LAK on r2SCAN geometries gives an O atom (bonded to 2 In, 1 Ga and 1 Zn; 2.80 Å from the defect) at an O vacancy holding one H (charge +1; as H on metal; the missing O was bonded to 3 In and 1 Zn; nearest metals Zn at 1.8 Å, In at 2.1 Å, In at 2.4 Å, In at 2.5 Å and Ga at 3.6 Å) in amorphous InGaZnO4 (remark: such values missed their lab check; a learned potential made the glass) a ¹⁷O quadrupole coupling C_Q (eQV_zz/h) of 2.34 MHz.